Computed values

HISS predicts that In3Al3P2Sb4 (P3m1) (at 6 GPa) has a computed band gap of 0.65 eV.